First-principles data

AlCo2Ge (Fm-3m) by PBEsol+DMFT -> largest persistent d-electron local moment in the paramagnet 0.337 Bohr magnetons, maximum equal-time d-shell moment 1.341 Bohr magnetons
Nb3S6Ti (P6322) by PBEsol+DMFT -> largest persistent d-electron local moment in the paramagnet 0.929 Bohr magnetons, maximum equal-time d-shell moment 1.659 Bohr magnetons
Ti2AlO (P63/mmc) by PBEsol+DMFT -> largest persistent d-electron local moment in the paramagnet 0.166 Bohr magnetons, maximum equal-time d-shell moment 1.603 Bohr magnetons
HfMoO4 (I41/amd), neutral Mo_{Hf}, 24-atom cell by PBEsol+DMFT -> largest persistent d-electron local moment in the paramagnet 1.892 Bohr magnetons, maximum equal-time d-shell moment 2.212 Bohr magnetons
Ag2Br6Ru (R-3), two-dimensional structure, 2 layers by PBEsol+DMFT -> largest persistent d-electron local moment in the paramagnet 1.780 Bohr magnetons, maximum equal-time d-shell moment 2.173 Bohr magnetons
BaMg2MnSe4 (P21/m), neutral Mn vacancy, 32-atom cell by PBEsol+DMFT -> largest persistent d-electron local moment in the paramagnet 4.485 Bohr magnetons, maximum equal-time d-shell moment 4.547 Bohr magnetons
CoFe3Mn3Pt (P4mm) by PBEsol+DMFT -> largest persistent d-electron local moment in the paramagnet 3.509 Bohr magnetons, maximum equal-time d-shell moment 3.683 Bohr magnetons
Ba3NiO9Ru2 (P-3m1), neutral Ni_{Ru}, 30-atom cell by PBEsol+DMFT (remark: not the ground state) -> largest persistent d-electron local moment in the paramagnet 2.081 Bohr magnetons, maximum equal-time d-shell moment 2.471 Bohr magnetons
CoCr3 (Pm-3n) by PBEsol+DMFT -> largest persistent d-electron local moment in the paramagnet 0.389 Bohr magnetons, maximum equal-time d-shell moment 2.023 Bohr magnetons
As2Si2TaV (P4mm) by PBEsol+DMFT -> largest persistent d-electron local moment in the paramagnet 0.111 Bohr magnetons, maximum equal-time d-shell moment 1.798 Bohr magnetons, quasiparticle mass renormalisation 1.099
Pd5BiAs (P4/mmm) by PBEsol+DMFT -> largest persistent d-electron local moment in the paramagnet 0.025 Bohr magnetons, maximum equal-time d-shell moment 0.714 Bohr magnetons
(11-20) Cu2Ni3Ru2 surface (R3m), 3.9 Å film by PBEsol+DMFT -> largest persistent d-electron local moment in the paramagnet 0.596 Bohr magnetons, maximum equal-time d-shell moment 1.633 Bohr magnetons, quasiparticle mass renormalisation 2.178
manganic oxide (Mn2O3) (Ia-3), neutral V_{Mn} (site 1 of 2), 40-atom cell by PBEsol+DMFT -> largest persistent d-electron local moment in the paramagnet 3.914 Bohr magnetons, maximum equal-time d-shell moment 3.996 Bohr magnetons
CrMn2Ni (Fm-3m), Co_{Ni}, 1 in 8 by PBEsol+DMFT -> largest persistent d-electron local moment in the paramagnet 1.866 Bohr magnetons, maximum equal-time d-shell moment 2.666 Bohr magnetons
CoMn2Zn, (110)-cut slab, about 8 Å thick, with Mg for the outermost Zn by PBEsol+DMFT -> largest persistent d-electron local moment in the paramagnet 3.577 Bohr magnetons, maximum equal-time d-shell moment 3.712 Bohr magnetons
(100) Ta4Ti4W3 surface (C2/m), 14.4 Å film by PBEsol+DMFT -> largest persistent d-electron local moment in the paramagnet 0.310 Bohr magnetons, maximum equal-time d-shell moment 1.673 Bohr magnetons, quasiparticle mass renormalisation 1.138
Heusler Co2GaTa by PBEsol+DMFT -> largest persistent d-electron local moment in the paramagnet 0.469 Bohr magnetons, maximum equal-time d-shell moment 1.451 Bohr magnetons
delafossite CoO2Pd by PBEsol+DMFT -> largest persistent d-electron local moment in the paramagnet 0.094 Bohr magnetons, maximum equal-time d-shell moment 1.030 Bohr magnetons
NbS10Sn2Ti2 (C2/m) by PBEsol+DMFT -> largest persistent d-electron local moment in the paramagnet 0.140 Bohr magnetons, maximum equal-time d-shell moment 1.653 Bohr magnetons, quasiparticle mass renormalisation 1.077
cobalt digermanide (CoGe2) (I4/mcm), (101) face, 3.8 Å film by PBEsol+DMFT -> largest persistent d-electron local moment in the paramagnet 0.307 Bohr magnetons, maximum equal-time d-shell moment 1.400 Bohr magnetons, quasiparticle mass renormalisation 1.511
Na2ScCrSe4 (P2/m), Cl substituting for Se (next to 1 Cr, 3 Na and 2 Sc), 1 in 16 by PBEsol+DMFT -> largest persistent d-electron local moment in the paramagnet 4.096 Bohr magnetons, maximum equal-time d-shell moment 4.188 Bohr magnetons
Ag7Co9 (P3m1) by PBEsol+DMFT -> largest persistent d-electron local moment in the paramagnet 1.565 Bohr magnetons, maximum equal-time d-shell moment 1.860 Bohr magnetons
ZrFe6P4 (P-6m2), neutral Fe-on-P antisite (9-fold site), 33-atom cell by PBEsol+DMFT -> largest persistent d-electron local moment in the paramagnet 0.274 Bohr magnetons, maximum equal-time d-shell moment 1.775 Bohr magnetons
Fe2Ni3 (C2/m) by PBEsol+DMFT -> largest persistent d-electron local moment in the paramagnet 2.247 Bohr magnetons, maximum equal-time d-shell moment 2.591 Bohr magnetons
YRuIn5 (P4/mmm) by PBEsol+DMFT -> largest persistent d-electron local moment in the paramagnet 0.090 Bohr magnetons, maximum equal-time d-shell moment 1.446 Bohr magnetons
NiV2Se6 (C2/m) by PBEsol+DMFT -> largest persistent d-electron local moment in the paramagnet 0.118 Bohr magnetons, maximum equal-time d-shell moment 1.812 Bohr magnetons
Te3V2 (R-3c), neutral Te_{i}, 30-atom cell by PBEsol+DMFT -> largest persistent d-electron local moment in the paramagnet 2.566 Bohr magnetons, maximum equal-time d-shell moment 2.915 Bohr magnetons
Ge2Hf2Pd (P4/mbm) by PBEsol+DMFT -> largest persistent d-electron local moment in the paramagnet 0.013 Bohr magnetons, maximum equal-time d-shell moment 0.792 Bohr magnetons, quasiparticle mass renormalisation 1.008
BN (No. 216), Cu replacing B, 1 in 27 by PBEsol+DMFT -> largest persistent d-electron local moment in the paramagnet 0.063 Bohr magnetons, maximum equal-time d-shell moment 0.497 Bohr magnetons
(100) AgInTi surface (C2/m), 21.4 Å film by PBEsol+DMFT -> largest persistent d-electron local moment in the paramagnet 0.821 Bohr magnetons, maximum equal-time d-shell moment 1.812 Bohr magnetons, quasiparticle mass renormalisation 1.675
F6TiZr (R-3m), Hf_{Zr}, 1 in 4 by PBEsol+DMFT -> largest persistent d-electron local moment in the paramagnet 1.955 Bohr magnetons, maximum equal-time d-shell moment 2.003 Bohr magnetons
alpha-trigermanium tetranitride, Cr_{Ge} (site 2 of 2), 1 in 12 by PBEsol+DMFT -> largest persistent d-electron local moment in the paramagnet 1.932 Bohr magnetons, maximum equal-time d-shell moment 2.344 Bohr magnetons